First-principles data

## Y2Pd4Sn (space group R-3m), (10-11) surface, 3.9 Å film
PBEsol results
surface energy: 1.6 J/m²

## (100)-oriented Rb₂CaCl₂I₂ surface (space group I4/mmm, no. 139), 5.3 Å slab
PBEsol results
surface energy: 0.2 J/m²

## (112̄0)-oriented MoPd₃ surface (space group R3̄m, no. 166), 11.0 Å slab
HISS results
remark: doubtful: it includes the strain energy of another functional's geometry
surface energy: 1.7 J/m²

## (0001)-oriented PdNi₂ surface (space group P3̄m1, no. 164), 12.4 Å slab
MEAM (force field) results
surface energy: 1.3 J/m²

## (010)-oriented La₆SbBi₅ surface (space group C2/m, no. 12), 13.9 Å slab
HSE06 results
remark: doubtful: it includes the strain energy of another functional's geometry
surface energy: 0.9 J/m²

## (010)-oriented LaCrOSe₂ surface (space group C2/m, no. 12), 7.7 Å slab
r²SCAN results
surface energy: 1.0 J/m²

## (110)-oriented Ti₃VFe₄ surface (space group P4/mmm, no. 123), 8.2 Å slab
PBEsol results
surface energy: 2.7 J/m²

## Cd3Zn2Te5 (space group Cm), (010) surface, 6.7 Å film
HSE06 results
surface energy: 0.3 J/m²

## ZrTa2C3 (space group I4/mmm), (001) surface, 6.8 Å film
PBEsol results
surface energy: 1.9 J/m²

## (110)-oriented WCr₅ surface (space group C2/m, no. 12), 11.0 Å slab
r2SCAN+rVV10 results
surface energy: 4.1 J/m²

## (112̄0)-oriented SrAg₂Zn surface (space group R3m, no. 160), 9.1 Å slab
PBEsol results
surface energy: 0.8 J/m²

## (112̄0)-oriented FeCo₆Pd surface (space group P3m1, no. 156), 5.0 Å slab
PBEsol results
surface energy: 2.5 J/m²

## (100)-oriented Fe₇Ir surface (space group I4/mmm, no. 139), 6.0 Å slab
PBEsol results
surface energy: 2.8 J/m²

## (001)-oriented Cu₃Nb₂O₈ surface (space group P1̄, no. 2), 11.5 Å slab
r²SCAN results
remark: not the ground state
surface energy: 1.0 J/m²

## (010)-oriented Ca₂LaTaO₆ surface (space group C2/m, no. 12), 8.8 Å slab
PBEsol results
remark: doubtful: the cells may differ in a second way, such as a distortion that only some of them made, so their differences needn't come from the stated change
surface energy: 1.3 J/m²

## SrI2 (space group Pbca), (010) surface, 15.2 Å film
PET-OMat-S+D3(BJ) (machine-learned potential) results
surface energy: 0.3 J/m²

## (110)-oriented CdPo surface (space group F4̄3m, no. 216), 7.1 Å slab
PET-MAD-S 1.6 (machine-learned potential) results
surface energy: 0.3 J/m²

## VMoAs4 (space group Cm), (010) surface, 4.9 Å film
HSE06 results
remark: doubtful: it includes the strain energy of another functional's geometry
surface energy: 1.6 J/m²

## (112̄0)-oriented BeZn₂Se₂Te surface (space group P3m1, no. 156), 8.0 Å slab
r²SCAN results
surface energy: 0.4 J/m²

## (112̄0)-oriented Ba₄N₂HBr surface (space group R3̄m, no. 166), 6.0 Å slab
TM results
remark: doubtful: it includes the strain energy of another functional's geometry
surface energy: 0.7 J/m²

## (110)-oriented Nb₂Sn₃ surface (space group Cmce, no. 64), 11.2 Å slab
HSE06 results
remark: doubtful: it includes the strain energy of another functional's geometry
surface energy: 1.1 J/m²

## W5Ag3 (space group Immm), (010) surface, 11.3 Å film
EAM (force field) results
surface energy: 1.5 J/m²

## FeCo4Ni7 (space group P-1), (001) surface, 18.0 Å film
SevenNet-0 (machine-learned potential) results
surface energy: 1.7 J/m²

## (101̄0)-oriented PdTl₂F₆ surface (space group P3̄m1, no. 164), 10.2 Å slab
HISS results
remark: doubtful: it includes the strain energy of another functional's geometry
surface energy: 0.1 J/m²

## Ti3Ga (space group Pm-3m), (111) surface, 9.2 Å film
HSE06 results
remark: doubtful: it includes the strain energy of another functional's geometry
surface energy: 2.0 J/m²

## IrRh3 (space group Pmmm), (110) surface, 10.9 Å film
WC results
remark: doubtful: it includes the strain energy of another functional's geometry
surface energy: 2.5 J/m²

## (010)-oriented ordered Hg₀.₇₅Zn₀.₂₅S surface (space group Cm, no. 8), 6.1 Å slab
PBEsol results
surface energy: 0.3 J/m²

## (010)-oriented SrGaBi surface (space group Pnma, no. 62), 9.7 Å slab
MACE-MPA-0 (machine-learned potential) results
surface energy: 0.6 J/m²

## (101̄0)-oriented YbZnSn surface (space group P6₃mc, no. 186), 15.9 Å slab
optB86b-vdW results
remark: doubtful: it includes the strain energy of another functional's geometry
surface energy: 1.4 J/m²

## (110)-oriented AgCu₅ surface (space group P4/mmm, no. 123), 7.5 Å slab
LDA results
remark: doubtful: it includes the strain energy of another functional's geometry
surface energy: 2.0 J/m²

## (001)-oriented α-GaBr₂ surface (space group Pnna, no. 52), 10.0 Å slab
SOGGA results
remark: doubtful: it includes the strain energy of another functional's geometry
surface energy: 0.0 J/m²

## (010)-oriented GeS₂ surface (space group Fdd2, no. 43), 9.4 Å slab
HSE06 results
surface energy: 0.3 J/m²